First-principles data

Task: estimate the transition-state theory on rev-vdW-DF2 on r2SCAN+rVV10 geometries result for one CO molecule on freestanding N-doped porous graphene (pore of one missing six-atom ring, 6 substitutional N atoms at the rim) (remark: not checked against measurements; rough, by a factor of ten or more; no tunnelling).
Answer: per-pore rate of crossing the membrane barrier as log₁₀(r/s⁻¹), from the free gas at 25 °C and 1 bar -0.2 and per-pore rate of crossing the membrane barrier as log₁₀(r/s⁻¹), from the free gas at 400 °C and 1 bar 3.0

Q: What does transition-state theory on RPBE-D3(0) on r2SCAN+rVV10 geometries give for one HCl molecule on free-standing monolayer h-BN with a ten-atom hole (two fused rings) whose 8 rim atoms each carry one H (the relaxed defect's two sides differ, and one is called the upper) (remark: not checked against measurements; rough, by a factor of ten or more; no tunnelling)?
A: The per-pore rate of crossing the membrane barrier as log₁₀(r/s⁻¹), from the free gas at 25 °C and 1 bar is 6.0 and the per-pore rate of crossing the membrane barrier as log₁₀(r/s⁻¹), from the free gas at 400 °C and 1 bar is 5.9.

Q: What does transition-state theory on rev-vdW-DF2 on r2SCAN+rVV10 geometries give for one S atom on free-standing pristine monolayer h-BN (remark: not checked against measurements; bonds of the sheet break open; the atom probably desorbs more easily than it passes; rough, by a factor of ten or more; no tunnelling)?
A: The log₁₀(k/s⁻¹) for through-sheet barrier crossing from the landing site at 25 °C is -94.0 and the log₁₀(k/s⁻¹) for through-sheet barrier crossing from the landing site at 400 °C is -35.0.

Task: estimate the transition-state theory on r2SCAN+rVV10 result for a single NH3 molecule on pristine unsupported hexagonal BL SiO2 (remark: not checked against measurements; rough, by a factor of ten or more; no tunnelling).
Answer: per-pore rate of crossing the membrane barrier as log₁₀(r/s⁻¹), from the free gas at 25 °C and 1 bar -9.7, decadic logarithm of the pre-exponential factor for sheet penetration (s⁻¹ per opening, free-gas reference at 1 bar, 25 °C) 3.5, per-pore rate of crossing the membrane barrier as log₁₀(r/s⁻¹), from the free gas at 400 °C and 1 bar -1.3 and decadic logarithm of the pre-exponential factor for sheet penetration (s⁻¹ per opening, free-gas reference at 1 bar, 400 °C) 4.5

Q: What does transition-state theory on RPBE-D3(0) on r2SCAN+rVV10 geometries give for one Xe atom on free-standing pristine hexagonal bilayer SiO2 (remark: not checked against measurements; rough, by a factor of ten or more; no tunnelling)?
A: The per-pore rate of crossing the membrane barrier as log₁₀(r/s⁻¹), from the free gas at 25 °C and 1 bar is -55.0 and the per-pore rate of crossing the membrane barrier as log₁₀(r/s⁻¹), from the free gas at 400 °C and 1 bar is -21.3.

Q: What does transition-state theory on r2SCAN+rVV10 give for one He atom on free-standing graphene with a six-atom hole (one ring) whose 6 rim atoms are replaced by N (remark: not checked against measurements; rough, by a factor of ten or more; no tunnelling)?
A: The per-pore rate of crossing the membrane barrier as log₁₀(r/s⁻¹), from the free gas at 25 °C and 1 bar is 6.2, the decadic logarithm of the pre-exponential factor for sheet penetration (s⁻¹ per opening, free-gas reference at 1 bar, 25 °C) is 7.3, the per-pore rate of crossing the membrane barrier as log₁₀(r/s⁻¹), from the free gas at 400 °C and 1 bar is 7.0 and the decadic logarithm of the pre-exponential factor for sheet penetration (s⁻¹ per opening, free-gas reference at 1 bar, 400 °C) is 7.5.

Q: What does transition-state theory on RPBE-D3(0) on r2SCAN+rVV10 geometries give for a single Ne atom on a freestanding h-BN monolayer with one B vacancy (remark: not checked against measurements; rough, by a factor of ten or more; no tunnelling)?
A: The per-pore rate of crossing the membrane barrier as log₁₀(r/s⁻¹), from the free gas at 25 °C and 1 bar is -47.2 and the per-pore rate of crossing the membrane barrier as log₁₀(r/s⁻¹), from the free gas at 400 °C and 1 bar is -17.5.

Task: estimate the transition-state theory on r2SCAN+rVV10 result for a single Ar atom on pristine freestanding graphene (remark: not checked against measurements; bonds of the sheet break open; rough, by a factor of ten or more; no tunnelling).
Answer: per-pore rate of crossing the membrane barrier as log₁₀(r/s⁻¹), from the free gas at 25 °C and 1 bar -315.1, decadic logarithm of the pre-exponential factor for sheet penetration (s⁻¹ per opening, free-gas reference at 1 bar, 25 °C) 5.2, per-pore rate of crossing the membrane barrier as log₁₀(r/s⁻¹), from the free gas at 400 °C and 1 bar -136.4 and decadic logarithm of the pre-exponential factor for sheet penetration (s⁻¹ per opening, free-gas reference at 1 bar, 400 °C) 5.4

Q: What does transition-state theory on RPBE-D3(0) on r2SCAN+rVV10 geometries give for one Kr atom on free-standing graphene with a ten-atom hole (two fused rings) whose 8 rim atoms each carry one H (remark: not checked against measurements; rough, by a factor of ten or more; no tunnelling)?
A: The per-pore rate of crossing the membrane barrier as log₁₀(r/s⁻¹), from the free gas at 25 °C and 1 bar is 4.1 and the per-pore rate of crossing the membrane barrier as log₁₀(r/s⁻¹), from the free gas at 400 °C and 1 bar is 5.3.